Compound; Space group; Method; Mean on-site force constant Φii of Na [N/m]; Mean on-site force constant Φii of Sr [N/m]; Mean on-site force constant Φii of Cr [N/m]; Mean on-site force constant Φii of F [N/m]
NaSrCrF6; P21/c; r²SCAN+U; 53; 117; 488; 119